Calculated properties

| formula | symmetry | case | functional | remark | specific surface energy [J m-2] |
|---|---|---|---|---|---|
| ZrAu | P4/nmm | (001) surface | DFT (r2SCAN) | - | 1.46 |
| CaSi4O9 | P321 | (01-11) surface | DFT (r2SCAN) | may be polar | 1.37 |
| GeHf3Si5(0 0 1) | #22 | - | DFT (r2SCAN) | - | 1.89 |
| Be2MgPo5Zn2(1 0 2) | #5 | - | DFT (r2SCAN) | - | 0.28 |
| LiIn2Al2As3Se2 | I-4m2 | (001) surface | r²SCAN+rVV10 | - | 0.50 |
| alpha-MoSi2(1 1 0) | - | - | DFT (r2SCAN) | - | 2.30 |
| AlTi4N3 | P63/mmc | (10-12) surface | DFT (PBEsol) | - | 2.23 |
| IrOSnTi6(0 0 1) | #31 | - | DFT (PBEsol) | - | 1.91 |
| PdIn14Ge6S28 | P1 | (010) surface | DFT (r2SCAN) | perhaps lowered by a distortion | 0.32 |
| CrB-type BTa(0 1 0) | - | - | DFT (PBEsol) | - | 3.65 |
| NaZrPd6 | P4/mmm | (310) surface | DFT (r2SCAN) | - | 1.45 |
| LuHfTaN4 | P21/c | (010) surface | DFT (r2SCAN) | - | 1.67 |